Crystal & Space group & Case & Theory & Remark & Result \\
\hline
amorphous phase of In-Ga-Zn-O with 2:2:1 cation stoichiometry & - & hydroxyl's O at interstitial H (charge -1; with two electrons trapped on metals) & r²SCAN ΔSCF & a learned potential made the glass; without the cell's charged background, about 0.2 eV higher per unit of positive charge; some sites may ionize in a larger cell; some sites aren't minima in HSE06; some sites include a lasting rearrangement of the glass; most sites are probably less stable than at charge +1 & site-averaged O 1s CLS (33 sites, site BE minus mean O BE in the defect-free film) 0.98 eV; O 1s core-level binding energy shift relative to the O average in the defect-free film (minimum over 33 sites) 0.08 eV; highest of 33 site-resolved oxygen 1s binding-energy shifts, with the oxygen mean in the defect-free film taken as zero 2.15 eV; mean O 1s core-level binding-energy shift over the 5 sites bonded to 2 In (relative to the O mean in the defect-free film) 0.53 eV \\
pristine (101) facet of anatase TiO₂ & - & O atom (bonded to Ru, and to Ti of the surface; one of 2 alike) of intact adsorbed RuO4, coverage 0.86 per nm² & HSE06 ΔSCF on r²SCAN+rVV10 geometries & not checked against measurements; less sure, as electrons probably drifted into a level that the hole pulls down & O 1s core-level shift (CLS) from the line of O bound to Ru in gas-phase RuO₄ -1.13 eV \\
amorphous Ga-Zn oxide (Ga:Zn = 1:2) & - & O atom (of a hydroxyl; neighbours Zn at 2.00 Å (which has 4 O), Zn at 2.03 Å (3 O), Zn at 2.05 Å (4 O); H at 0.998 Å; 1.0 Å from the defect) at interstitial H (charge -1; as a hydroxyl; nearest metals Zn at 2.4 Å, Zn at 2.4 Å, Zn at 2.4 Å, Zn at 2.7 Å and Ga at 2.9 Å) & HSE06 ΔSCF on r²SCAN geometries & a learned potential made the glass; it may ionize in a larger cell; metals trap two of the electrons, and in HSE06 such forms are almost never as stable as charge +1; includes a lasting rearrangement of the glass; without the cell's charged background, about 0.2 eV higher per unit of positive charge & E_B(O 1s) − ⟨E_B(O 1s, defect-free film)⟩ 0.86 eV \\
amorphous In-Ga-Zn oxide (In:Ga:Zn = 10:1:1) & - & O atom (of a hydroxyl; neighbours Zn at 1.99 Å (which has 5 O), In at 2.25 Å (6 O), In at 2.33 Å (5 O); H at 0.988 Å; 0.99 Å from the defect) at interstitial H (charge +1; as a hydroxyl; nearest metals Zn at 2.5 Å, In at 2.8 Å, In at 2.9 Å, In at 2.9 Å and In at 3.0 Å) & r²SCAN ΔSCF & a learned potential made the glass; without the cell's charged background, about 0.2 eV higher per unit of positive charge & E_B(O 1s) − ⟨E_B(O 1s, defect-free film)⟩ 1.44 eV \\
amorphous In-Zn-O with In:Zn = 2:1 & - & O atom (of a hydroxyl; neighbours In at 2.20 Å (which has 5 O), In at 2.32 Å (6 O), In at 2.41 Å (6 O); H at 1.027 Å; 1.03 Å from the defect) at an O vacancy holding two H (charge +2; as one H on metal and a hydroxyl; the missing O was bonded to 2 In and 2 Zn; nearest metals Zn at 2.2 Å, In at 2.2 Å, Zn at 2.3 Å, In at 2.6 Å and In at 2.9 Å) & r²SCAN ΔSCF & a learned potential made the glass; includes a lasting rearrangement of the glass; without the cell's charged background, about 0.2 eV higher per unit of positive charge & E_B(O 1s) − ⟨E_B(O 1s, defect-free film)⟩ 1.15 eV \\
amorphous phase of In-Ga-Zn-O with 1:4:1 cation stoichiometry & - & O atom (of a hydroxyl; neighbours Ga at 1.90 Å (which has 4 O), Ga at 2.05 Å (5 O); H at 0.984 Å; 0.98 Å from the defect) at interstitial H (charge +1; as a hydroxyl; nearest metals Ga at 2.4 Å, Ga at 2.4 Å, Ga at 2.8 Å, Zn at 3.0 Å and Ga at 3.1 Å) & r²SCAN ΔSCF & a learned potential made the glass; without the cell's charged background, about 0.2 eV higher per unit of positive charge & E_B(O 1s) − ⟨E_B(O 1s, defect-free film)⟩ 1.78 eV \\
non-crystalline HfO₂ layer over a non-crystalline InGa₃Zn₂O₈ underlayer & - & O atom (bonded to 1 H at 1.00 Å and 3 Ga at 1.97 to 2.20 Å; bonded to the added H; 3.2 Å into the amorphous InGa3Zn2O8 from the interface) at Ti on Ga's site with added H (charge +2; 2.7 Å into the amorphous InGa3Zn2O8 from the interface) in a stack & r²SCAN ΔSCF on HSE06 geometries & atoms' shifts narrowly missed their lab check; one small model of the interface; includes a wider rearrangement of the stack & O 1s core-level shift with respect to the mean binding energy in the interior of a-InGa₃Zn₂O₈ without the defect 1.00 eV \\
SiO2 on Si0.5Ge0.5(001) strained to Si & - & O atom (bonded to 2 Si at 1.63 to 1.64 Å with an angle of 134°; 4.0 Å from the defect's centre; 2.6 Å into the amorphous SiO2 from the interface) at an O vacancy (charge 0; 5.6 Å into the amorphous SiO2 from the interface) in a stack & r²SCAN ΔSCF on HSE06 geometries & atoms' shifts narrowly missed their lab check; one small model of the interface; the alloy is an ordered stand-in & O 1s core-level shift with respect to the mean binding energy in the interior of a-SiO₂ without the defect -0.06 eV \\
non-crystalline HfO₂ layer over a non-crystalline In₃GaZn₂O₈ underlayer & - & O atom (bonded to 2 Hf at 1.97 to 2.04 Å and 1 Zn at 2.08 Å; 2.5 Å from the defect's centre; 1.6 Å into the amorphous HfO2 from the interface) at interstitial O (charge -2; 0.7 Å into the amorphous HfO2 from the interface) in a stack & HSE06 ΔSCF & atoms' shifts narrowly missed their lab check; one small model of the interface; includes a wider rearrangement of the stack & change in the same atom's O 1s binding energy on introducing the defect -0.45 eV \\
uncovered (110) face of tantalum & - & O atom (bonded to C, and to 3 Ta of the surface) of intact adsorbed acetylacetone (enol), coverage 0.81 per nm² & r²SCAN ΔSCF on r²SCAN+rVV10 geometries & not checked against measurements & core-level O 1s binding-energy shift (relative to O bonded to C in gaseous Hacac, after adding the adsorbate-free surface's work function) -0.39 eV; initial-state part of the O 1s shift (relative to O bonded to C in gaseous Hacac, after adding the adsorbate-free surface's work function) 2.81 eV; final-state (screening) part of the O 1s shift (relative to O bonded to C in gaseous Hacac, after adding the adsorbate-free surface's work function) -3.20 eV \\
amorphous Al2O3 on amorphous InGaZn4O7 & - & O atom (bonded to 1 H at 0.96 Å, 1 Zn at 1.92 Å and 1 In at 2.19 Å; bonded to the added H; 5.9 Å into the amorphous InGaZn4O7 from the interface) at Sn on Zn's site with added H (charge +1; 6.2 Å into the amorphous InGaZn4O7 from the interface) in a stack & r²SCAN ΔSCF on HSE06 geometries & atoms' shifts narrowly missed their lab check; one small model of the interface; includes a wider rearrangement of the stack & change in the same atom's O 1s binding energy on introducing the defect 2.11 eV \\
α-cristobalite SiO₂(101) surface with 4.9 single silanol groups per nm² & - & O atom (in C4H10GaO3; bonded to 2 O) of the adsorbed product of the step O-GaEt2* + O3 → O-GaEt(OOOEt)* (earlier: GaEt3 binds at O-H and loses Et as C2H6), coverage 0.61 per nm² & PBEsol ΔSCF on r²SCAN+rVV10 geometries & not checked against measurements; the product may have lower forms; less sure, as electrons probably drifted into a level that the hole pulls down & core-level O 1s binding-energy shift relative to O bonded to 2 O in gaseous O₃ -7.31 eV \\
SiO₂/Si₀.₇₅Ge₀.₂₅(001) strained to Si & - & O atom (bonded to 2 Si at 1.63 to 1.66 Å with an angle of 130°; 3.4 Å from the defect's centre; 0.8 Å into the amorphous SiO2 from the interface) at a Si dangling bond (backed by three Si) (charge 0; spin moment 1 μB; 0.8 Å into the Si0.75Ge0.25 from the interface) in a stack & PBEsol ΔSCF on HSE06 geometries & atoms' shifts narrowly missed their lab check; one small model of the interface; the alloy is an ordered stand-in; the mean of any spin-split line & change in the same atom's O 1s binding energy on introducing the defect -0.03 eV \\
wurtzite BeO & P6₃mc & H–Li complex (Hᵢ–Li_Be), charge 0, atom: O with 1 H at 0.97 Å and 3 Be at 1.69 Å, 1.0 Å from the defect & r²SCAN ΔSCF & such values missed their lab check & O 1s core-level binding energy shift from the defect-free crystal 1.98 eV; initial-state contribution to the O 1s core-level shift relative to the perfect crystal 1.72 eV; screening contribution to the O 1s binding-energy shift with respect to the pristine crystal 0.26 eV \\
amorphous In-Zn-O with In:Zn = 1:2 & - & O atom (neighbours Zn at 2.01 Å (which has 4 O), Zn at 2.04 Å (5 O), In at 2.16 Å (6 O), In at 2.17 Å (5 O)), defect-free, quenched sample 6 & LAK ΔSCF on r²SCAN geometries & not checked against measurements; a learned potential made the glass & E_B(O 1s) − ⟨E_B(O 1s, defect-free film)⟩ -0.22 eV \\
non-crystalline HfO₂ on top of a single WS₂ monolayer & - & O atom (bonded to 1 O at 1.46 Å and 3 Hf at 2.09 to 2.29 Å; 1.5 Å from the defect's centre; 2.4 Å into the amorphous HfO2 from the interface) at an O dangling bond (backed by three Hf) (charge +1; 1.5 Å into the amorphous HfO2 from the interface) in a stack & HSE06 ΔSCF on HSE06+D3(BJ) geometries & atoms' shifts narrowly missed their lab check; one small model of the interface; the defect has rebonded away from its first site & change in the same atom's O 1s binding energy on introducing the defect 3.51 eV \\
non-crystalline Al₂O₃ layer over a non-crystalline InGaZnO₄ underlayer & - & O atom (bonded to 1 Ga at 1.99 Å, 2 Zn at 2.03 to 2.04 Å and 1 Sn at 2.17 Å; bonded to the added Sn; 2.4 Å into the amorphous InGaZnO4 from the interface) at Sn on Ga's site with added H (charge +2; 2.0 Å into the amorphous InGaZnO4 from the interface) in a stack & HSE06 ΔSCF & atoms' shifts narrowly missed their lab check; one small model of the interface; includes a wider rearrangement of the stack & change in the same atom's O 1s binding energy on introducing the defect 0.78 eV \\
hydroxylated monoclinic HfO2(-111), with 2.3 terminal OH and 2.3 bridging OH per nm² & - & O atom (bonded to C, and to Hf of the surface) of intact adsorbed HCHO, coverage 0.76 per nm² & HSE06 ΔSCF on r²SCAN+rVV10 geometries & not checked against measurements; a bond of the surface opens & O 1s core-level shift (CLS) from the line of O bound to C in gas-phase HCHO -3.65 eV \\
non-crystalline Al₂O₃ layer over a non-crystalline SiO₂ underlayer & - & O atom (bonded to 1 Si at 1.66 Å and 2 Al at 1.79 to 1.93 Å; 3.3 Å from the defect's centre; 0.2 Å into the amorphous Al2O3 from the interface) at an O vacancy with added 2 H (charge 0; 0.8 Å into the amorphous Al2O3 from the interface) in a stack & HSE06 ΔSCF & atoms' shifts narrowly missed their lab check; one small model of the interface & change in the same atom's O 1s binding energy on introducing the defect -0.24 eV \\
amorphous phase of In-Ga-Zn-O with 3:1:2 cation stoichiometry & - & O atom (neighbours In at 2.06 Å (which has 6 O), Zn at 2.12 Å (5 O), Zn at 2.17 Å (5 O), In at 2.19 Å (4 O); H at 2.17 Å; 2.17 Å from the defect) at an O vacancy with one H 2.3 Å away (charge -1; as H on metal; the missing O was bonded to 3 In and 1 Ga; the metals nearest to the vacant site are Ga at 1.8 Å, In at 2.1 Å, In at 2.3 Å, In at 2.7 Å and Zn at 3.0 Å) & r²SCAN ΔSCF & not checked against measurements; a learned potential made the glass; the structure isn't a minimum in HSE06; it may ionize in a larger cell; metals trap two of the electrons, and in HSE06 such forms are almost never as stable as charge +1; without the cell's charged background, about 0.2 eV higher per unit of positive charge & E_B(O 1s) − ⟨E_B(O 1s, defect-free film)⟩ -0.96 eV \\
hydroxylated hexagonal La₂O₃(0001) with a surface OH concentration of 10.0 × 10¹⁴ cm⁻² & - & surface O atom (bonded to 2 La, and to Hf of the adsorbate; accepting an H bond from O; 0.1 Å above the adsorbate-free surface's top heavy atom) beside the adsorbed product of the step O-H* + O-Hf(C5H5)(NMe2)2* → (O)2Hf(C5H5)(NMe2)* + HNMe2 (earlier: HfCp(NMe2)3 binds at O-H and loses NMe2 as HNMe2), coverage 0.83 per nm² & PBEsol ΔSCF on r²SCAN+rVV10 geometries & its lab check passed, but had no case like this; one of several forms of this termination; the surface is metastable, as it has a lower form; the substrate's O line converged slowly; the product may have lower forms; a little less sure, as it converged slowly & XPS chemical shift of O 1s from the substrate component 0.93 eV \\
a-InGaZnO₄ (6.9 OH/nm²) & - & O atom (in C8H20N2OTa; bonded to H and Ta, and to Ga of the surface) of the adsorbed product of the step O-Ta(NtBu)(NEt2)2* + H2O → O-Ta(NtBu)(NEt2)(OH)* + HNEt2 (earlier: Ta(NtBu)(NEt2)3 binds at O-H and loses NEt2 as HNEt2), coverage 0.86 per nm² & PBEsol ΔSCF on r²SCAN+rVV10 geometries & not checked against measurements; one small patch, and a learned potential made the glass; the surface is metastable, as it has a lower form; the product may have lower forms & ΔBE(O 1s) vs. gas-phase H₂O (reference O bonded to 2 H) -3.05 eV \\
HfO2/SiO2 on Si0.75Ge0.25(001) strained to Si & - & O atom (bonded to 2 Si at 1.61 to 1.64 Å with an angle of 158°; 2.2 Å from the defect's centre; at the Si0.75Ge0.25/SiO2 interface at the channel's lower face) at a Si dangling bond (backed by two Ge and one O) with added S (charge -1; 0.9 Å into the amorphous SiO2 from the Si0.75Ge0.25/SiO2 interface at the channel's lower face) in a stack & PBEsol ΔSCF on HSE06 geometries & atoms' shifts narrowly missed their lab check; one small model of the interface; the alloy is an ordered stand-in & ΔBE of O 1s (reference: mean line inside the a-SiO₂ on top of the channel, defect absent) -1.63 eV; O 1s initial-state shift relative to the mean line in the amorphous SiO₂ atop the channel, without the defect -0.59 eV; final-state effect on the O 1s core-level shift relative to the mean O 1s line of pristine amorphous SiO₂ on the channel's upper face -1.04 eV \\
amorphous In-Ga-O with In:Ga = 3:1 & - & random atom, defect-free & r²SCAN ΔSCF & not checked against measurements; a learned potential made the glass & mean O 1s core-level binding-energy shift over the 11 sites bonded to 3 In (relative to the O mean in the defect-free film) -0.29 eV; ΔE_B(O 1s) averaged over the 16 sites with a first coordination shell of 3 In and 1 Ga, measured from the mean O value in the film without defects 0.32 eV; mean O 1s core-level binding-energy shift over the 11 sites bonded to 4 In (relative to the O mean in the defect-free film) 0.07 eV; ΔE_B(O 1s) averaged over the 8 sites with a first coordination shell of 1 In and 2 Ga, measured from the mean O value in the film without defects 0.04 eV \\